First-principles data

r2SCAN run on Ba2 Bi1 Np1 O6 (C2/m) finished: electron density of states mass = 16 m_e, effective density of conduction states at 300 K = 1.5e+21 per cm³, distance to the next conduction band of its spin = 0.00 eV, hole mass = 16 m_e, hole density of states mass = 11 m_e, effective density of valence states at 300 K = 9.7e+20 per cm³
r2SCAN run on Ge1 Na1 Nd3 S7 (P63) finished: electron density of states mass = 1.5 m_e, effective density of conduction states at 300 K = 4.6e+19 per cm³, distance to the next conduction band = 0.29 eV, hole mass = 1.7 m_e, hole density of states mass = 2.6 m_e, effective density of valence states at 300 K = 1e+20 per cm³
r2SCAN+rVV10 run on C3H10Cu2N14 (P-1) finished: electron density of states mass = 12 m_e, effective density of conduction states at 300 K = 1e+21 per cm³, distance to the next conduction band of its spin = 0.04 eV, hole density of states mass = 15 m_e, effective density of valence states at 300 K = 1.5e+21 per cm³, distance to the next valence band of its spin = 0.00 eV
r2SCAN+rVV10 run on C4HBr2NO2 (P21/c) finished: electron density of states mass = 9.9 m_e, effective density of conduction states at 300 K = 7.8e+20 per cm³, distance to the next conduction band = 0.00 eV, hole mass = 2.7 m_e, hole density of states mass = 4.4 m_e, effective density of valence states at 300 K = 2.3e+20 per cm³